GaAl₄BAs₆ (space group P3m1, #156) by PET-MAD-S 1.6 (machine-learned potential) -> lowest optical phonon at the zone centre (negative if imaginary) 44.88 cm⁻¹
Li2GeSe3 (space group Imm2) by PET-OMat-S (machine-learned potential) -> lowest optical phonon at the zone centre (negative if imaginary) 51.14 cm⁻¹